Computed values

[ωB97X-D3(BJ)] reactant complex of the gas-phase ligand exchange ScCp2Cl + SiH3N(CH3)2 → Sc(N(CH3)2)Cp2 + SiH3Cl, singlet state: entropy relative to the separated reactants at 298 K and 1 bar = -222.1 J/(mol K), Hirshfeld charge of the first reactant fragment = -0.16 e
[ωB97X-D3(BJ)] reactant complex of the gas-phase ligand exchange SiH(N(CH3)2)3 + AlCl3 → SiCl(N(CH3)2)3 + AlHCl2, singlet state: entropy relative to the separated reactants at 298 K and 1 bar = -194.8 J/(mol K), N···Al separation in the additional bonding contact between the reactants = 1.97 Å, bond order (Mayer) of the additional N···Al bonding interaction between the reactants = 0.64, Hirshfeld charge of the first reactant fragment = 0.33 e
[ωB97X-D3(BJ)] intermediate of the gas-phase ligand exchange Ni(CH2CHCH2)Cp + Al(N(CH3)2)3 → Ni(N(CH3)2)Cp + Al(CH2CHCH2)(N(CH3)2)2, on the singlet surface, new bonds made with the old ones still present: entropy relative to the separated reactants at 298 K and 1 bar = -205.4 J/(mol K), Hirshfeld charge of the first reactant fragment = 0.11 e, unsigned net spin population on reactant 1's atoms = 0.00
[ωB97X-D3(BJ)] the reactant complex of the gas-phase protolysis MoO2(acac)2 + H2O2 → MoO2(acac)(OOH) + Hacac, singlet; Hacac: acetylacetone (enol), acac: acetylacetonate: entropy relative to the separated reactants at 298 K and 1 bar = -160.6 J/(mol K), Hirshfeld charge of the first reactant fragment = 0.10 e
[ωB97X-D3(BJ)] the reactant complex of the gas-phase abstraction Cu(iPr-amd) + NH2 → Cu(CH3CH(CH2)NC(CH3)NCH(CH3)CH3) + NH3, doublet; iPr-amd: N,N'-diisopropylacetamidinate: entropy relative to the separated reactants at 298 K and 1 bar = -144.5 J/(mol K), Cu···N separation in the additional bonding contact between the reactants = 1.79 Å, bond order (Mayer) of the additional Cu···N bonding interaction between the reactants = 1.09, Hirshfeld charge of the first reactant fragment = 0.25 e, integrated spin density on the atoms of reactant 1 = 0.69
[ωB97X-D3(BJ)] product complex of the gas-phase protolysis Ru(acac)2(CO)2 + HI → Ru(acac)I(CO)2 + Hacac, singlet; Hacac: acetylacetone (enol), acac: acetylacetonate: entropy relative to the separated reactants at 298 K and 1 bar = -139.5 J/(mol K), Hirshfeld charge of the first reactant fragment = 0.17 e
[ωB97X-D3(BJ)] ligand-transfer intermediate in the gas-phase reaction ReCl₅ + BH₃ → ReHCl₄ + BH₂Cl, triplet state, old and new bonds both present: entropy relative to the separated reactants at 298 K and 1 bar = -146.0 J/(mol K), Re···B separation in the additional bonding contact between the reactants = 2.60 Å, bond order (Mayer) of the additional Re···B bonding interaction between the reactants = 0.22, Hirshfeld charge of the first reactant fragment = 0.14 e, integrated spin density on the atoms of reactant 1 = 1.98
[ωB97X-D3(BJ)] reactant-complex minimum on the gas-phase potential energy surface for the protolysis MoF₅ + (CH₃)₂NNH₂ → Mo(CH₃N(CH₃)NH)F₄ + HF, 2S+1 = 2: entropy relative to the separated reactants at 298 K and 1 bar = -191.3 J/(mol K), Hirshfeld charge of the first reactant fragment = -0.26 e, integrated spin density on the atoms of reactant 1 = 0.99
[ωB97X-D3(BJ)] reactant complex (RC) for the ligand-exchange reaction ZrCl₄ + In(CH₃)₃ → Zr(CH₃)Cl₃ + In(CH₃)₂Cl in the gas phase, singlet state: entropy relative to the separated reactants at 298 K and 1 bar = -188.0 J/(mol K), Zr···In separation in the additional bonding contact between the reactants = 2.93 Å, bond order (Mayer) of the additional Zr···In bonding interaction between the reactants = 0.17, Zr···C separation in the additional bonding contact between the reactants = 2.73 Å, bond order (Mayer) of the additional Zr···C bonding interaction between the reactants = 0.32, Hirshfeld charge of the first reactant fragment = -0.20 e
[ωB97X-D3(BJ)] gas-phase adduct of NbH₃F₂ with H₂ preceding protonolysis to NbH₄F and HF, singlet state: entropy relative to the separated reactants at 298 K and 1 bar = -95.9 J/(mol K), Hirshfeld charge of the first reactant fragment = -0.08 e
[ωB97X-D3(BJ)] gas-phase intermediate on the protolysis route from Ta(NH₂)I₄ + NH₃ to Ta(NH₂)₂I₃ + HI, multiplicity = 1, with the newly formed Ta-N bond, the pre-existing H-N bond and no other reacting bond: entropy relative to the separated reactants at 298 K and 1 bar = -137.5 J/(mol K), Hirshfeld charge of the first reactant fragment = -0.20 e
[ωB97X-D3(BJ)] product complex of the gas-phase abstraction Rh(MeCp)(chd) + F → Rh(cyclo[CH2CHCHCHCHCH])(MeCp) + HF, doublet; chd: 1,3-cyclohexadiene: entropy relative to the separated reactants at 298 K and 1 bar = -103.8 J/(mol K), Hirshfeld charge of the first reactant fragment = 0.23 e, integrated spin density on the atoms of reactant 1 = 1.00